PBEsol predicts that V4IrNi3 (#166) (3 GPa) has a relative volume change of -1.255 %.
PET-OMat-S (machine-learned potential) gives In4AsSb3 (I222) (remark: without LO-TO splitting) a highest optical phonon frequency at Γ of 141 cm⁻¹.
SevenNet-0 (machine-learned potential) gives Rh5Co (#65) a formation energy from the elements of 0.04 eV atom⁻¹.
EAM (force field) gives CoPtNi6 (P-6m2) an arithmetic mean of the Voigt and Reuss shear moduli of 70.55 GPa, a Young's modulus (Voigt–Reuss–Hill average) of 188.1 GPa, a c11 of 306.4 GPa, a c12 of 166.7 GPa, a c13 of 113.5 GPa and a c33 of 299.8 GPa.
LDA predicts that Pd4AuCuSn2 (#47) (-1.5% (001) biaxial strain) has an average volume per atom of 15.4 A^3/atom.
optB88-vdW predicts that AlBNAs (#156) has a calculated E_gap of 0.00 eV.
MACE-MPA-0 (machine-learned potential) gives K5AuAs2 (#166) an incompressibility of 18 GPa.
PBEsol gives AuNi2IO6 (R3) (on the lattice of AgNi2IO6) a calculated E_gap of 0.00 eV.
PBEsol gives rocksaline MgMoN2 an electron band mass of 0.59 mₑ.
HSEsol predicts that InSb4Se7 (#164) has a density of states N(E) averaged over approximately E_F ± 0.4 eV of 0.220 states/eV per atom.
SCAN gives Sc3CuPt (#10) a density of states N(E) averaged over approximately E_F ± 0.2 eV of 0.776 states/eV per atom.
PBEsol gives MgNi4Ga3 (R-3m) (at 8 GPa) a unit-cell edge length a of 4.038 Å, a unit-cell parameter c of 19.76 Å, a density ρ of 8.359 g/cm^3 and a ⟨d_NN⟩ of 2.418 Å.
HSE06 predicts that Mg3Y2Lu2Co2 (#12) (C2/m atomic arrangement with 75% mixed pairs) (remark: doubtful: it includes the strain energy of another functional's geometry) has an energy relative to the P2/m ordering of -4.772 meV atom⁻¹.
PET-OMat-S (machine-learned potential) gives IrAg (#221) (remark: doubtful: the cell is unstable against strain in DFT) a c11 of 132.7 GPa, a c12 of 188.8 GPa and a c44 of 114.2 GPa.
r2SCAN+rVV10 predicts that C12H36Cl12O6S6Tc3 (#2) (remark: doubtful) has a m_h* (harmonic average over directions) of 5.344 mₑ.
HSE06 gives Ga2Al4AsSb5 (#156) an average volume per atom of 28.1 A^3/atom.
OFR2 predicts that Ca2Rh (#225) (remark: doubtful: it includes the strain energy of another functional's geometry) has a formation energy from the elements of -0.17 eV atom⁻¹.
r2SCAN predicts that TiNi5Cu2 (I4/mmm) (+1.6% biaxial strain in the (001) plane) (remark: doubtful: the average over energy may be far from the value at the Fermi level itself, and can even change the other way) has a density of states N(E) averaged over approximately E_F ± 0.2 eV of 0.669 states/eV per atom.
HSE06 predicts that Al9Y3N2 (#164) (in the Al9In3N2 lattice) has a density of states N(E) averaged over approximately E_F ± 0.4 eV of 0.352 states/eV per atom.
r2SCAN predicts that BeHg2SeTe2 (#44) has an electron band mass of 0.05 mₑ.
LDA gives Sn6GeSi5 (#156) (+1.5% (11-20) biaxial strain) a calculated E_gap of 0.00 eV.
r2SCAN gives Al3GaBP5 (#8) an average volume per atom of 18.5 A^3/atom.
HSE12s predicts that LaZrPd6 (#123) has a calculated E_gap of 0.00 eV.
r2SCAN+D3(BJ) gives CO2 phase III (2 GPa) (remark: doubtful: two programs disagree under rVV10) a m_h* (harmonic average over directions) of 2.385 mₑ.
LDA gives Mn4Co2PbSi (P-4m2) (remark: doubtful) a density of states N(E) averaged over approximately E_F ± 0.2 eV of 0.812 states/eV per atom, a spin polarization around the Fermi energy of 40.43 % and a max. atomic spin moment m_s of 2.730 Bohr magnetons.
HSE06 gives SnSi7C3Ge5 (R3m) (+2.25% shear strain between [1-100] and [11-20]) an E(ε) − E(0) of 1.783 meV atom⁻¹ and a τ_shear of 1.452 GPa.
r2SCAN predicts that Ti3Re8Al (#156) has an average volume per atom of 16.0 A^3/atom.
HSEsol gives BiNi2GaO6 (#146) (-2.4% (11-20) biaxial strain) (remark: doubtful: the cell isn't fully relaxed) a magnetic moment per atom of 0.20 μ_B/atom.
MN12-SX predicts that A15 Mo3Al (#223) (uniaxially strained by +2% along [111]) has a calculated E_gap of 0.00 eV. When unstrained Mo3Al (A15, Pm-3n) is measured, the band gap is 0 eV (a metal, no gap).
PBEsol gives Ce2LiCuO2S2 (#11) a formation energy from the elements of -2.20 eV atom⁻¹.
HISS predicts that Fe13Ge3 (#221) has a calculated E_gap of 0.00 eV.
rev-vdW-DF2 gives VReSe3Te (#6) a density of states N(E) averaged over approximately E_F ± 0.2 eV of 0.431 states/eV per atom.